Simulation summary

| Crystal | Symmetry | Method | Electron band mass [m_0] |
|---|---|---|---|
| Ag2AlBS4 | I-4 | r2SCAN, without spin-orbit coupling, over all directions | 0.27 |